Computed values

compound & symmetry & case & method & remark & result \\
\hline
AlN (aluminium nitride) & - & Pt substitutional on Al, charge -1, spin 1, about Cs symmetry, nucleus: N with 3 Al at 1.84 to 1.85 Å and 1 Pt at 2.17 Å, 2.17 Å from the atom with the most spin & PBEsol on HSE06 geometries & - & ¹⁴N isotropic hyperfine coupling constant 9.39 MHz; nitrogen-14 anisotropic hyperfine parameter (A∥ − a)/2 4.18 MHz; ¹⁴N quadrupole coupling constant e²qQ/h 2.43 MHz; spin-up minus spin-down electron count in the atom's Voronoi cell 0.193 electrons \\
β-trisilicon tetranitride & - & pair made of a Ti substitutional on Si and Si on the N site, charge +2, spin 3/2, on the N site with 3 Si at a mean 1.74 Å, about Cs symmetry, nucleus: N with 3 Si at 1.74 to 1.76 Å and 1 Ti at 2.75 Å, 2.75 Å from the atom with the most spin, mean of 2 alike & r2SCAN on HSE06 geometries & the ground state is unsure; in a test radical the isotropic part was over 25% off the all-electron value & ¹⁴N isotropic hyperfine coupling constant 5.94 MHz; nitrogen-14 anisotropic hyperfine parameter (A∥ − a)/2 0.67 MHz \\
GaN (gallium mononitride) & - & pair made of a Fe substitutional on Ga and an Al substitutional on Ga, charge 0, spin 5/2, about C1 symmetry, nucleus: N with 3 Ga at 1.95 Å and 1 Fe at 1.97 Å, 1.97 Å from the atom with the most spin & r2SCAN on HSE06 geometries & in a test radical the isotropic part was over 25% off the all-electron value & ¹⁴N isotropic hyperfine coupling constant 6.41 MHz; nitrogen-14 anisotropic hyperfine parameter (A∥ − a)/2 1.01 MHz \\
h-boron nitride & P6$_{3}$/mmc & pair made of a Si substitutional on B and a Be substitutional on B, at the measured lattice, charge -1, spin 1/2, about C1 symmetry, nucleus: N with 1 B at 1.40 Å, 1 Be at 1.57 Å and 1 Si at 1.66 Å, 1.66 Å from the atom with the most spin & HSE06 & this charge is never the stable one & ¹⁴N isotropic hyperfine coupling constant 12.0 MHz; nitrogen-14 anisotropic hyperfine parameter (A∥ − a)/2 5.37 MHz; ¹⁴N quadrupole coupling constant e²qQ/h -2.00 MHz; asymmetry parameter of the electric-field-gradient (EFG) tensor 0.74; spin-up minus spin-down electron count in the atom's Voronoi cell 0.095 electrons; net s-electron spin within the atom's projector augmented-wave sphere 0.005 electrons \\